DFT results

r2SCAN gives Sb_Ge (8-fold site) in Ca5Ge3 (I4/mcm) (1/12 substitution) a substitution energy E_sub of -1.52 eV.